HSE06 on r2SCAN geometries run on amorphous In-Ga oxide (In:Ga = 1:2), Ga atom (neighbours O at 1.83, 1.89, 1.94 and 1.99 Å; nearest metal Ga at 2.91 Å; 1.65 Å from the defect) at an O vacancy (charge +1; the missing O was bonded to 3 Ga; nearest metals Ga at 1.6 Å, Ga at 1.8 Å, Ga at 2.1 Å, In at 3.1 Å and Ga at 3.6 Å) (remark: a learned potential made the glass; it may ionize in a larger cell; this form is never the stable one in HSE06) finished: integrated s spin density within the atom's PAW sphere = 0.041 electrons, on-site p spin magnetisation within the PAW radius = 0.048 electrons, net spin of d character in the atom's projector augmented-wave sphere = 0.018 electrons